Calculations on an O atom (neighbours Zn at 1.93 Å (which has 3 O), In at 2.11 Å (5 O), In at 2.14 Å (5 O); 3.42 Å from the defect) at an O vacancy (charge +2; the missing O was bonded to 2 Ga and 1 Zn; nearest metals Ga at 2.2 Å, Zn at 2.3 Å, Ga at 2.6 Å, Zn at 3.0 Å and Ga at 3.3 Å) in underdense amorphous InGaZnO₄ of density 5.24 g/cm³ with r2SCAN with a full core hole (remark: such values missed their lab check; a learned potential made the glass; the structure isn't a minimum in HSE06; includes a lasting rearrangement of the glass) yield an E_onset(with defect) − E_onset(without defect) for the same atom's O K-edge absorption of -0.47 eV and a ΔE_centroid (O K-edge XAS, relative to the same atom without the defect) of 0.15 eV.
Calculations on an O atom (neighbours Ga at 1.85 Å (which has 4 O), Ga at 1.92 Å (4 O), Ga at 1.99 Å (4 O); 2.22 Å from the defect) at an O vacancy (charge +2; the missing O was bonded to 4 Ga; nearest metals Ga at 1.9 Å, Ga at 2.1 Å, Ga at 2.2 Å, Ga at 2.4 Å and Ga at 3.6 Å) in a-Ga-Zn-O (cation ratio Ga:Zn = 5:1) with LAK with a full core hole on r2SCAN geometries (remark: such values missed their lab check; a learned potential made the glass) yield an E_onset(with defect) − E_onset(without defect) for the same atom's O K-edge absorption of 0.09 eV and a ΔE_centroid (O K-edge XAS, relative to the same atom without the defect) of -0.52 eV.